Calculated properties

Co$_5$CuAl$_4$ (P4/mmm, No. 123), under 5 GPa; r2SCAN+rVV10; average DOS within approximately ±0.2 eV of the Fermi level 0.546 states/eV per atom; DOS spin polarization near E$_F$ -53.40 %; largest local spin magnetic moment μ$_{spin}$ 0.958 Bohr magnetons
Au$_7$Ni$_2$ (P-31m, No. 162); r2SCAN meta-GGA (remark: doubtful: the average over energy may be far from the value at the Fermi level itself, and can even change the other way); average DOS within approximately ±0.2 eV of the Fermi level 0.587 states/eV per atom